Computed values

r2SCAN run on In5NAs4 in R3m finished: density of states within about 0.2 eV of the Fermi energy = 0.070 states/eV per atom